According to r2SCAN, Pt_i in wurtzite gallium nitride (P63mc) (spin-polarized, total moment 0 μB at charge state +2 and 1 μB at charge state +1) (remark: such barriers missed their lab check, and real ones can be far lower) has a classical capture barrier from the configuration-coordinate curves (hole capture at charge +1) of 0.28 eV and a Marcus capture barrier (hole capture at charge +1) of 0.11 eV.

At the HISS level, the Va_O–Nb_Hf center in monoclinic hafnium oxide (P21/c) (at the O site with 3 Hf neighbors (average distance 2.08 Å), spin moment 0 μB in the +3 charge state and 1 μB in the +2 charge state) (remark: the pair isn't bound at some charges; from an extrapolated curve; such barriers missed their lab check, and real ones can be far lower) shows a classical capture barrier from the configuration-coordinate curves (electron capture at charge +3) of 0.82 eV.

According to HISS, the H_i–Va_Si center in diamond cubic silicon (spin-polarized, total moment 1 μB at charge state 0 and 2 μB at charge state -1) (remark: the spin is unsure; the carrier changes its orbital on the way; such barriers missed their lab check, and real ones can be far lower) has a classical capture barrier from the configuration-coordinate curves (electron capture at charge 0) of 0.04 eV.

At the r2SCAN level, Ir_Si in beta-silicon nitride (P63/m) (spin-polarized, total moment 0 μB at charge state +1 and 1 μB at charge state 0) (remark: such barriers missed their lab check, and real ones can be far lower) shows a classical capture barrier from the configuration-coordinate curves (hole capture at charge 0) of 0.11 eV and a Marcus capture barrier (hole capture at charge 0) of 0.08 eV.